KLiS (P4/nmm) | DFT-r2SCAN | incompressibility 31 GPa
MoZn7Ge8As12P4 (P1) | DFT-r2SCAN | D_calc 5.10 g/cc | formation energy with respect to competing phases 89 meV per atom | cohesive energy (E_coh) 3.14 eV atom⁻¹
Hf5IrSb2 (I4/mcm), (210) surface plane | DFT-r2SCAN | γ_surf 1.54 J/m²
SrInF5 (C2/c) | r²SCAN+rVV10 | V/N 12.6 Å³/atom
Hf4NiIr (I422) | DFT-r2SCAN (remark: the magnetic order is undecided) | maximum local magnetic moment 0.08 μ_B | net magnetization 0.05 T | magnitude of the spin polarization at the Fermi level 5 %
MnPd5S (P4/mmm) | r²SCAN+rVV10 | incompressibility 166 GPa
SmNi2Sn2 (P4/nmm), (101) surface plane, non-spin-polarized | DFT-r2SCAN | γ_surf 1.27 J/m²
Zr2NiGe (P21/m), (10-1) surface plane, non-spin-polarized | DFT-r2SCAN | E_vac − E_F 4.06 eV
L12 Ni3Ge | DFT-r2SCAN | V/N 11.0 Å³/atom
ZrMoO4 (P2/c) | r²SCAN+rVV10 | incompressibility 210 GPa
rock-salt MgS (Fm-3m) | G0W0@r²SCAN | theoretical direct bandgap E_g,dir (G0W0 with SOC) 5.65 eV | theoretical difference between the direct and fundamental band gaps (G0W0+SOC) 0.89 eV
fairfieldite (Ca2Mn(PO4)2·2H2O), (001) surface plane | r²SCAN+U+rVV10 | ionisation energy 6.04 eV